First-principles data

According to RPBE//r²SCAN+rVV10, the etch step (*Ge)SiF3 + HF(g) → *GeH + SiF4(g) (HF breaking the last Si-Ge back bond; once the site has reacted with 2 F2; Ge in place of three of the site's Si neighbours) on Si(100)-(2×1), with one F on each dimer atom (1.18 nm² cell) (remark: not checked against measurements) has an adsorption energy before reaction (negative if bound) of 0.05 eV and an overall reaction energy, separated reactants to separated products of -1.84 eV.
According to ωB97M-V//r²SCAN+rVV10, the reaction O-H* + TaCl5 → O-TaCl4* + HCl (first ligand exchange) on α-cristobalite SiO2(101) with 4.9 single silanols per nm² (1.63 nm² cell) (remark: not checked against measurements) has an adsorption energy before reaction (negative if bound) of -1.20 eV, a reaction energy ΔE, separated reactants → separated products of -0.63 eV, a reaction energy at the most stable site found, from separated reactants to separated products of -0.75 eV, an energy of reaction from isolated reactants to adsorbed products, before any product desorbs of -1.06 eV and a ΔE_des of the gaseous product of 0.42 eV.